DFT results

When O diffusing interstitially in AlSc (Pm-3m, cubic) is calculated with r2SCAN + harmonic transition-state theory (remark: not checked against measurements), the log₁₀[D(100 °C)/(m² s⁻¹)] is -37.5, the log₁₀[D(400 °C)/(m² s⁻¹)] is -23.6, the log₁₀[D(800 °C)/(m² s⁻¹)] is -17.2, the effective activation energy of diffusivity, −k<sub>B</sub> d(ln D)/d(1/T), at 400 °C is 2.31 eV and the log₁₀ of the diffusivity prefactor in m²/s at 400 °C is -6.3.

When a Ga atom (neighbours O at 1.74, 1.76 and 1.78 Å; nearest metal Ga at 3.07 Å; 2.49 Å from the defect) at an O vacancy (charge +2; the missing O was bonded to 1 In, 1 Ga and 1 Zn; nearest metals Zn at 2.2 Å, Ga at 2.5 Å, In at 2.7 Å, Ga at 3.2 Å and In at 3.4 Å) in a-InGaZnO<sub>4</sub> (cooling rate 3 K/ps) is calculated with LAK ΔSCF on r2SCAN geometries (remark: not checked against measurements; a learned potential made the glass; without the cell's charged background, about 0.2 eV higher per unit of positive charge), the Ga 2p core-level shift (CLS) from the mean Ga binding energy in the pristine film is 0.91 eV.